We ran transition-state theory on PBEsol on one adsorbed Cu atom at a B-type step (triangular microfacet) of Cu(111) with an alternating Cu–Mn step edge (remark: the same calculation in r2SCAN+rVV10 missed its lab check on barriers; the added element's arrangement is assumed) and found that its k<sub>edge</sub> per path for hopping along the step foot (T = 25 °C) is 11000 s⁻¹, its k<sub>edge</sub> per path for hopping along the step foot (T = 100 °C) is 520000 s⁻¹, its k<sub>edge</sub> per path for hopping along the step foot (T = 250 °C) is 4.3e+07 s⁻¹ and its k<sub>edge</sub> per path for hopping along the step foot (T = 400 °C) is 4.9e+08 s⁻¹.